Formula	Space group	Method	Remark	Calculated E$_{gap}$ [eV]
NiGeTe$_{4}$	No. 10	HSE06	-	0.00
PuTaN3	Pnma	HSE06	-	1.44
MgIrF$_{6}$	No. 149	HSE06	-	2.17
Li4Y3InS8	R-3m	HSE06	-	2.13
Cu$_{3}$ScO$_{6}$	No. 65	HSE06	-	1.81
Mn3O2F6	Pc	HSE06	-	1.15
RhPd$_{14}$Ag	No. 38	HSE06	-	0.00
KSmIn$_{2}$Br$_{6}$	No. 146	HSE06	4f levels left out	4.02